## a stack of α-In2Se3-type In2S3 (fourfold side down), α-In2Se3-type In2S3 (fourfold side up) and α-In2Se3-type In2S3 (fourfold side down) (bottom to top) in AbBcA BaCcB CaAbC stacking, sites lettered from the bottom, anions in capitals
HSE06 on r2SCAN+rVV10 geometries results
remark: not checked against measurements
ΔV (electrostatic potential averaged over atomic sites, layer 2 − layer 1, counted from the bottom): -1.1 mV
ΔV (electrostatic potential averaged over atomic sites, layer 3 − layer 2, counted from the bottom): 13.9 mV

## 5-layer stack of GaS in AbbA BccB AbbA BccB AbbA stacking, sites lettered from the bottom, anions in capitals
LDA results
remark: not checked against measurements
ΔV (electrostatic potential averaged over atomic sites, layer 2 − layer 1, counted from the bottom): -18.2 mV
ΔV (electrostatic potential averaged over atomic sites, layer 3 − layer 2, counted from the bottom): 24.6 mV
ΔV (electrostatic potential averaged over atomic sites, layer 4 − layer 3, counted from the bottom): -24.6 mV
ΔV (electrostatic potential averaged over atomic sites, layer 5 − layer 4, counted from the bottom): 18.2 mV

## a 4-layer stack of MoS2 in AbA BcB AbA BaB stacking, sites lettered from the bottom, anions in capitals
HSE06 on r2SCAN+rVV10 geometries results
remark: not checked against measurements
ΔV (electrostatic potential averaged over atomic sites, layer 2 − layer 1, counted from the bottom): -42.4 mV
ΔV (electrostatic potential averaged over atomic sites, layer 3 − layer 2, counted from the bottom): 49.7 mV
ΔV (electrostatic potential averaged over atomic sites, layer 4 − layer 3, counted from the bottom): -6.7 mV

## 3-layer stack of H-MoTe2 in AbA BcB AbA stacking, sites lettered from the bottom, anions in capitals
LDA results
remark: not checked against measurements
ΔV (electrostatic potential averaged over atomic sites, layer 2 − layer 1, counted from the bottom): -48.3 mV
ΔV (electrostatic potential averaged over atomic sites, layer 3 − layer 2, counted from the bottom): 48.3 mV

## a stack of α-In2Se3-type Ga2Se3 (fourfold side up), α-In2Se3-type Ga2Se3 (fourfold side down) and α-In2Se3-type Ga2Se3 (fourfold side down) (bottom to top) in AcBbA BcCaB CaAbC stacking, sites lettered from the bottom, anions in capitals
HSE06 on r2SCAN+rVV10 geometries results
remark: not checked against measurements
ΔV (electrostatic potential averaged over atomic sites, layer 2 − layer 1, counted from the bottom): -6.9 mV
ΔV (electrostatic potential averaged over atomic sites, layer 3 − layer 2, counted from the bottom): -1283.8 mV

## 4L WS<sub>2</sub> (AbA/BcB/CbC/BcB), sites lettered from the bottom, anions in capitals
optB86b-vdW results
remark: not checked against measurements
ΔV (electrostatic potential averaged over atomic sites, layer 2 − layer 1, counted from the bottom): -49.8 mV
ΔV (electrostatic potential averaged over atomic sites, layer 3 − layer 2, counted from the bottom): -0.8 mV
ΔV (electrostatic potential averaged over atomic sites, layer 4 − layer 3, counted from the bottom): -7.2 mV

## 4L WSe<sub>2</sub> (AbA BaB AcA CaC), sites lettered from the bottom, anions in capitals
LDA results
remark: not checked against measurements
ΔV (electrostatic potential averaged over atomic sites, layer 2 − layer 1, counted from the bottom): 12.1 mV
ΔV (electrostatic potential averaged over atomic sites, layer 3 − layer 2, counted from the bottom): -62.8 mV
ΔV (electrostatic potential averaged over atomic sites, layer 4 − layer 3, counted from the bottom): -14.4 mV

## 5-layer stack of GaSe in AbbA BccB AbbA BccB AbbA stacking, sites lettered from the bottom, anions in capitals
HSE06 on r2SCAN+rVV10 geometries results
remark: not checked against measurements
ΔV (electrostatic potential averaged over atomic sites, layer 2 − layer 1, counted from the bottom): -7.4 mV
ΔV (electrostatic potential averaged over atomic sites, layer 3 − layer 2, counted from the bottom): 17.0 mV
ΔV (electrostatic potential averaged over atomic sites, layer 4 − layer 3, counted from the bottom): -17.0 mV
ΔV (electrostatic potential averaged over atomic sites, layer 5 − layer 4, counted from the bottom): 7.4 mV

## 4-layer stack of BN in Ab Bc Cb Ac stacking, sites lettered from the bottom, anions in capitals
rev-vdW-DF2 with spin-orbit coupling results
remark: not checked against measurements
ΔV (electrostatic potential averaged over atomic sites, layer 2 − layer 1, counted from the bottom): 160.6 mV
ΔV (electrostatic potential averaged over atomic sites, layer 3 − layer 2, counted from the bottom): 0.0 mV
ΔV (electrostatic potential averaged over atomic sites, layer 4 − layer 3, counted from the bottom): -160.6 mV

## AbA BcB CbC AcA polytype of 4-layer MoSe<sub>2</sub>, sites lettered from the bottom, anions in capitals
rev-vdW-DF2 results
remark: not checked against measurements
ΔV (electrostatic potential averaged over atomic sites, layer 2 − layer 1, counted from the bottom): -42.8 mV
ΔV (electrostatic potential averaged over atomic sites, layer 3 − layer 2, counted from the bottom): 0.0 mV
ΔV (electrostatic potential averaged over atomic sites, layer 4 − layer 3, counted from the bottom): 42.8 mV

## stack of α-In2Se3 (fourfold side down), α-In2Se3 (fourfold side up) and α-In2Se3 (fourfold side down) (bottom to top) in AbBcA BcAaB AbBcA stacking, sites lettered from the bottom, anions in capitals
LDA results
remark: not checked against measurements
ΔV (electrostatic potential averaged over atomic sites, layer 2 − layer 1, counted from the bottom): 2.7 mV
ΔV (electrostatic potential averaged over atomic sites, layer 3 − layer 2, counted from the bottom): -30.6 mV

## 4-layer stack of MoSi2N4 in AbBcBbA BcCaCcB CaAbAaC AbBcBbA stacking, sites lettered from the bottom, anions in capitals
HSE06 on r2SCAN+rVV10 geometries results
remark: not checked against measurements
ΔV (electrostatic potential averaged over atomic sites, layer 2 − layer 1, counted from the bottom): 128.8 mV
ΔV (electrostatic potential averaged over atomic sites, layer 3 − layer 2, counted from the bottom): 128.0 mV
ΔV (electrostatic potential averaged over atomic sites, layer 4 − layer 3, counted from the bottom): 122.2 mV

## 6-layer stack of InSe in AbbA BccB CaaC AbbA BccB CaaC stacking, sites lettered from the bottom, anions in capitals
rev-vdW-DF2 results
remark: not checked against measurements
ΔV (electrostatic potential averaged over atomic sites, layer 2 − layer 1, counted from the bottom): 14.7 mV
ΔV (electrostatic potential averaged over atomic sites, layer 3 − layer 2, counted from the bottom): -0.9 mV
ΔV (electrostatic potential averaged over atomic sites, layer 4 − layer 3, counted from the bottom): -4.1 mV
ΔV (electrostatic potential averaged over atomic sites, layer 5 − layer 4, counted from the bottom): -8.7 mV
ΔV (electrostatic potential averaged over atomic sites, layer 6 − layer 5, counted from the bottom): -28.7 mV